First-principles data

Q: What does r²SCAN give for PdAu (Pm-3m, no. 221)?
A: The calculated energy gap is 0.00 eV.

Q: What does RPBE give for Al$_{3}$PAs$_{2}$ (Cmc2$_{1}$, no. 36) (uniaxial strain ∥ [010]: +1.5%)?
A: The calculated energy gap is 1.74 eV.

Q: What does GFN1-xTB (tight binding) give for TiO2 (P3121)?
A: The C$_{33}$ is 88.84 GPa, the C$_{44}$ is 6.39 GPa, the polycrystalline Poisson's ratio ν (Hill average) is 0.406, the polycrystalline P-wave velocity is 5.352 km/s, the S-wave velocity of the polycrystalline material is 2.130 km/s and the Debye temperature (elastic) is 279.3 K.
In the lab, TiO2 (phase not stated) shows a Poisson's ratio of 0.268 (single crystal). In the lab, TiO2 (rutile, P42/mnm) shows a longitudinal speed of sound of 9.27 km/s (polycrystal), a transverse speed of sound of 5.4 km/s (single crystal) and a Debye temperature of 778.1 K (298 K, from elastic constants, Hill average of single-crystal elastic constants, resonance).

Task: estimate the PW91 result for GeSiO$_{4}$ (P-6m2, no. 187) (remark: doubtful).
Answer: harmonic mean of the directional hole effective masses 2.453 mₑ

Task: estimate the PW91 result for CdMg$_{2}$Sb$_{2}$ (P-3m1, no. 164).
Answer: D(E) averaged from about 0.2 eV below to about 0.2 eV above E$_{F}$ 0.188 states/eV per atom, modulus of rigidity (Hill average) 5.64 GPa, Young's modulus (Voigt–Reuss–Hill average) 16.20 GPa, C$_{11}$ 58.33 GPa, C$_{12}$ 44.25 GPa and C$_{13}$ 26.18 GPa

Q: What does PBE give for CdMg$_{3}$S$_{4}$ (P3m1, no. 156)?
A: The calculated direct gap E$_{g}$,dir is 2.239 eV.

Q: What does PBEsol give for Cd$_{4}$SeTe$_{3}$ (P3m1, no. 156)?
A: The formation energy is -0.41 eV/atom.

Q: What does PBE+U give for Cs3Cr2F9 (P63/mmc)?
A: The net magnetic moment μ is 0.00 μB/atom.